First-principles data

According to DFT-r2SCAN, Se on O's site in amorphous SiO2 (mean over sites) (remark: the same calculation in HSE06 failed its lab check; a learned potential made the glass) has a (+2/+1) defect level above the top of the valence band of -0.45 eV, a (+1/0) defect level above the top of the valence band of 1.09 eV and a (0/−1) defect level above the top of the valence band of 6.39 eV. At the DFT-HSE06 level, substitutional Nb on the Ga site (NbGa) in glassy InGaZnO<sub>4</sub> (mean over sites) (remark: this method failed its lab check; a learned potential made the glass; only 1 of 6 sites gave a value) shows a (+2/+1) defect level above the top of the valence band of 2.84 eV and a (+2/+1) defect level below the bottom of the conduction band of -0.14 eV.